Q: What does r2SCAN+rVV10 give for Ag2PbHgCl6 [R3]?
A: The density is 5.40 g/cm³, the ΔE vs. competing phases is 47 meV/atom and the atomization energy per atom is 2.72 eV per atom.

Q: What does DFT-PBE give for NaPd3H [Pm-3m]?
A: The ΔHf is -0.11 eV per atom.